DFT results

hydroxylated monoclinic ZrO2(-111), with 4.5 bridging OH per nm², surface Zr atom (bonded to 6 O, and to O of the adsorbate; 1.5 Å below the adsorbate-free surface's top heavy atom) beside the adsorbed product of the step O-Zr(NEtMe)3* + H2O → O-Zr(NEtMe)2(OH)* + HNEtMe (earlier: Zr(NEtMe)4 binds at O-H and loses NEtMe as HNEtMe), coverage 0.75 per nm²; PBEsol ΔSCF on r2SCAN+rVV10 geometries (remark: its lab check passed, but had no case like this; its calibration, in a metal, may not carry over; the product may have lower forms; less sure for a transition metal in a compound); Zr 3d5/2 XPS binding energy referred to the vacuum level of the surface before adsorption and calibrated to a single measured peak: 185.78 eV